crystal; symmetry; system; measured; functional; result
trigonal Cu₂InGaO₄; P3̄m1; -; -; MACE-MPA-0 (machine-learned potential); "shear modulus (Hill average) 43.82 GPa; Young's modulus (Hill average) 118.1 GPa; elastic constant C11 176.9 GPa; elastic constant C12 83.60 GPa; elastic constant C13 87.22 GPa; elastic constant C33 336.8 GPa"
monoclinic MgS₂; C2/m; -; -; MACE-MPA-0 (machine-learned potential); "shear modulus (Hill average) 21.32 GPa; Young's modulus (Hill average) 57.58 GPa; Poisson's ratio (Hill average) 0.350; longitudinal speed of sound in a polycrystal 6.244 km/s; transverse speed of sound in a polycrystal 2.998 km/s; elastic Debye temperature 365.9 K"
zinc-blende AlP; F-43m; -; -; PBE+D3(BJ); "shear modulus (Hill average) 46.98 GPa; Young's modulus (Hill average) 119.8 GPa; elastic constant C11 130.4 GPa; elastic constant C12 67.72 GPa; elastic constant C44 61.63 GPa"
4H-Ge; P6₃/mmc; started as P63/mmc; Ge (Fd-3m): shear modulus 54.8 GPa, Young's modulus 131.1 GPa (298 K); LDA; "shear modulus (Hill average) 55.25 GPa; Young's modulus (Hill average) 132.6 GPa; elastic constant C11 153.3 GPa; elastic constant C12 38.65 GPa; elastic constant C13 26.87 GPa; elastic constant C33 170.8 GPa"